* NiB (Cmcm, No. 63): DFT (PBEsol) (remark: without LO-TO splitting) highest zone-center phonon frequency 789 cm-1
* La2Se3 (R-3c): DFT (PBEsol) (remark: without LO-TO splitting) highest zone-center phonon frequency 176 cm-1